First-principles data

| Formula | Space group | Theory | Remark | Largest atomic moment [μB] | Magnetisation [T] | Size of the spin polarisation at Fermi level [%] | Lead of parallel spins over the best other order [meV per magnetic atom] |
|---|---|---|---|---|---|---|---|
| La₄CoGa | C2/c | r2SCAN+rVV10 | the magnetic order is undecided | 0.69 | 0.03 | 8 | 3 |